First-principles data

the dissociative attachment process e + O<sub>3</sub> → O⁻ + O<sub>2</sub> in the gas phase (parent molecule: ozone) was studied in r²SCAN-D4//ωB97X-D3(BJ) (remark: not checked against measurements), where its thermodynamic threshold energy at 0 K equals -0.60 eV.